First-principles data

1. adsorbed SiH2Cl2 on bare Ru(0001), coverage 0.99 per nm², reacted: split into SiCl2 (on Ru) and 2 × H (on Ru), 2 Si-H bonds opened: rev-vdW-DF2 shortest bond from adsorbate Si to surface Ru 2.34 angstrom
2. SiH2F adsorbate on Ru/Si-terminated RuSi(110) in the CsCl structure: rev-vdW-DF2 shortest Si–Ru bond length between adsorbate and surface 2.38 angstrom, shortest H–Ru bond length between adsorbate and surface 1.71 angstrom, adsorbate F–Si bond length 1.62 angstrom, d_max(Si-H) within the adsorbate 1.76 angstrom